Crystal	Functional	Remark	Adatom–Ta bond length (shortest) at the lowest-barrier diffusion transition state [angstrom]	Adatom z coordinate at the saddle point of the easiest hop, with the clean surface's topmost atom at z = 0 [angstrom]	Bader charge at the saddle point of the lowest-barrier hop [e]	Unsigned Hirshfeld spin moment of the adatom in the transition state for the easiest hop [μB]
lone Cu adatom on the Sb-alloyed Ta(110) surface, with Sb in 25% of top-layer sites	r2SCAN+rVV10	the added element's arrangement is assumed	2.45	1.36	-0.34	0.00